{"formula": "HfZr2Cu", "sg": "P4/mmm, no. 123", "case": "+1.6% biaxial strain in (001), no Poisson relaxation", "xc": "r²SCAN", "density of electronic states g(E) within roughly 0.2 eV on either side of the Fermi level [states/eV per atom]": 0.843, "average Fermi velocity [10⁵ m/s]": 2.766, "strain energy Es [meV atom⁻¹]": 7.644, "mean in-plane stress (negative in compression) [GPa]": 3.644}
{"formula": "MgY2Ir2", "sg": "Immm, no. 71", "case": "1.5 GPa", "xc": "r²SCAN", "density of electronic states g(E) within roughly 0.2 eV on either side of the Fermi level [states/eV per atom]": 0.447}
{"formula": "Heusler NbRu2Ga", "case": "in the NbRu2Al lattice", "xc": "AM05+SOC", "density of electronic states g(E) within roughly 0.2 eV on either side of the Fermi level [states/eV per atom]": 0.074}
{"formula": "Al2ZrN2", "sg": "R-3m, no. 166", "xc": "r²SCAN+rVV10", "density of electronic states g(E) within roughly 0.2 eV on either side of the Fermi level [states/eV per atom]": 0.219}